Calculated properties

Q: What does VASP (PBEsol with hybrid band edges) give for SnSe doped to 10^15.4 cm⁻³ with sodium and grown at 700 °C with the anion chemical potential a fraction 0.9 of the way from the anion-poor to the anion-rich limit (remark: in holes, at the solubility limit)?
A: The base-10 logarithm of the doping limit per cm³ is 20.40.